Computed values

Compound	Symmetry	Theory	Remark	Alloy formation enthalpy from the R3m parent compounds Zn₄STe₃ and Zn₄SSe₃ [meV atom⁻¹]
monoclinic ordered ZnS₀.₂₅Te₀.₂₅Se₀.₅	Pm, No. 6	HSE06	doubtful: it includes the strain energy of another functional's geometry	12.47
monoclinic ordered ZnS₀.₂₅Te₀.₅Se₀.₂₅	Pm, No. 6	HSE06	doubtful: it includes the strain energy of another functional's geometry	9.979